DFT results

Crystal; Case; Theory; Remark; Transition-state energy relative to the separately adsorbed reactants [eV]
reaction ZrBr₄* + AlCl₃* → AlBrCl₃* + ZrBr₃* on Al-terminated D023-ZrAl₃(110); -; optB88-vdW//rev-vdW-DF2; "the same calculation in rev-vdW-DF2 missed its lab check; a lower path, on which other bonds change too, may exist; a reactant or product has no intact minimum"; 2.25
surface step Pt(COD)* + O* → Pt(cyclo[CH₂CH₂CHCHCH₂CHCHCH])* + OH* on Pt(111); cod: 1,5-cyclooctadiene; optB88-vdW//rev-vdW-DF2; the same calculation in rev-vdW-DF2 missed its lab check; 1.32